DFT results

According to LDA, N_O in MnTiSr₂O₆ (space group Fm-3m, no. 225) (1 in 24) (remark: not the ground state; doubtful: the moment doesn't fit the electron count, so bands are partly filled on this k-mesh) has a total spin magnetic moment of the cell of 10.23 μ_B and a maximum site-projected spin moment of 2.415 μ_B.
According to PBE+D3(BJ), S_Br in CdI2-type magnesium dibromide (space group P-3m1, no. 164) (under -0.5% of biaxial strain in the (0001) plane, 1 in 18) has a total spin magnetic moment of the cell of 0.999 μ_B and a maximum site-projected spin moment of 0.447 μ_B.
At the PBE level, P_Te in a sheet of In₂TeSe (11.1% P) shows a total spin magnetic moment of the cell of 1 μ_B and a maximum site-projected spin moment of 0.161 μ_B.
According to r2SCAN, v_Ba⁰ (site 2 of 2) in Ti₂ZrBa₃O₉ (space group Cmm2, no. 35) (30-atom cell) (remark: doubtful) has a total spin magnetic moment of the cell of 2 μ_B.
According to PBEsol, F_O in ScSbO₄ (space group I-4, no. 82) (6.25% F) has a total spin magnetic moment of the cell of 1 μ_B and a maximum site-projected spin moment of 0.201 μ_B.
According to LAK, Bi_Si in silicon(IV) oxide (SiO₂) (space group R32, no. 155) (1 in 9) has a total spin magnetic moment of the cell of 1 μ_B and a maximum site-projected spin moment of 0.201 μ_B.
At the revPBE level, v_Zn⁰ in Zn₂MgCdSe₂Te₂ (space group Cmm2, no. 35) (32-atom cell) (remark: doubtful) shows a total spin magnetic moment of the cell of 0.492 μ_B and a maximum site-projected spin moment of 0.033 μ_B.
According to revPBE, N substituting for O (next to 2 Ge and 1 Si) in GeSiO4 (space group Cmmm) (under -1% of biaxial strain in the (001) plane ({001} on the underlying tetragonal axes), 12.5% N) has a total spin magnetic moment of the cell of 1 μ_B and a maximum site-projected spin moment of 0.558 μ_B.
According to rSCAN, P_Si (site 1 of 3) in SnSiC₂ (space group P3m1, no. 156) (1 in 9) (remark: doubtful: the moment doesn't fit the electron count, so bands are partly filled on this k-mesh) has a total spin magnetic moment of the cell of 0.606 μ_B and a maximum site-projected spin moment of 0.041 μ_B.
At the HSE06 level, Mg_Al (4-fold site) in Al₂NP (space group R3m, no. 160) (1 in 14) (remark: doubtful) shows a total spin magnetic moment of the cell of 0.007 μ_B and a maximum site-projected spin moment of 0.001 μ_B.
According to r2SCAN, Te_P (site 2 of 3) in Al₄P₃As (space group R3m, no. 160) (1 in 12) (remark: doubtful: the moment doesn't fit the electron count, so bands are partly filled on this k-mesh) has a total spin magnetic moment of the cell of 0.629 μ_B and a maximum site-projected spin moment of 0.017 μ_B.
According to optB86b-vdW, Si_Sb in AsSbSe₃ (space group Pnma, no. 62) (1 in 8) has a total spin magnetic moment of the cell of 1 μ_B and a maximum site-projected spin moment of 0.171 μ_B.
At the PBE level, v_Mo⁰ in Co₆MoTa (space group P4/mmm, no. 123) (32-atom cell) (remark: doubtful) shows a total spin magnetic moment of the cell of 15.61 μ_B.
According to WC, v_Si⁰ in Ge₃Si₃N₈ (space group P-6, no. 174) (28-atom cell) has a total spin magnetic moment of the cell of 4 μ_B and a maximum site-projected spin moment of 0.862 μ_B.
At the PW91 level, a neutral H interstitial in Al3BN4 (space group P-42m) (under +2.4% of biaxial strain in the (001) plane, 32-atom cell) shows a total spin magnetic moment of the cell of 0.969 μ_B and a maximum site-projected spin moment of 0.250 μ_B.
According to PBE, C substituting for N (site 1 of 4) in GeSi2N4 (space group P21/m) (12.5% C) (remark: doubtful) has a total spin magnetic moment of the cell of 0.111 μ_B and a maximum site-projected spin moment of 0.029 μ_B.